DFT results

Crystal & Case & Theory & Calculated largest energy gap near the Fermi level [eV] & Calculated electronic gap between occupied and empty levels [eV] \\
\hline
HfSSe & neutral S vacancy in a sheet, supercell of 36 atoms & WC & 0.864 & 0.000 \\